DFT results

formula	system	method	shortest interfacial O-Re bond, adsorbate O to substrate Re [Å]	largest change in C-O bond length on adsorption [Å]	largest change in O-H bond length on adsorption [Å]	largest change in C-H bond length on adsorption [Å]
clean Re(0001) surface with adsorbed methanol	molecular adsorption, coverage 0.95 nm⁻²	r2SCAN+rVV10	2.29	0.022	0.007	-0.006